DFT results

Within r²SCAN+rVV10, C15H16N4O2 (space group P-1) is found to have a mean C Bader volume of 9.8 Å³, a mean H Bader volume of 5.0 Å³, a mean O Bader volume of 20.5 Å³ and a mean N Bader volume of 13.2 Å³. Within r²SCAN+U, MgFeAlO₄ (space group P4₁22) is found to have a mean Mg Bader volume of 5.2 Å³, a mean Fe Bader volume of 7.5 Å³, a mean Al Bader volume of 3.2 Å³ and a mean O Bader volume of 13.7 Å³. Ca₂Hf₃S₈ (space group C2/m) was studied in DFT-r2SCAN, where its mean Ca Bader volume equals 14.4 Å³, its mean Hf Bader volume equals 12.2 Å³ and its mean S Bader volume equals 30.9 Å³. CdC₂O₄·3H₂O (space group P1̄) was studied in r²SCAN+rVV10, where its mean Cd Bader volume equals 14.3 Å³, its mean H Bader volume equals 1.9 Å³, its mean C Bader volume equals 4.7 Å³ and its mean O Bader volume equals 16.3 Å³. WPd2Ag (space group P4/mmm) was studied in DFT-r2SCAN, where its mean W Bader volume equals 14.2 Å³, its mean Pd Bader volume equals 15.9 Å³ and its mean Ag Bader volume equals 16.1 Å³. Within DFT-r2SCAN, Ti₆Mn₅In (space group Immm) is found to have a mean Ti Bader volume of 11.9 Å³, a mean Mn Bader volume of 18.4 Å³ and a mean In Bader volume of 23.8 Å³. Ni₂RhS₄ (space group P1̄) was studied in DFT-r2SCAN, where its mean Ni Bader volume equals 10.2 Å³, its mean Rh Bader volume equals 14.0 Å³ and its mean S Bader volume equals 18.2 Å³. WPt8Zn2 (space group C2/m) was studied in DFT-r2SCAN, where its mean W Bader volume equals 12.4 Å³, its mean Pt Bader volume equals 16.5 Å³ and its mean Zn Bader volume equals 10.2 Å³.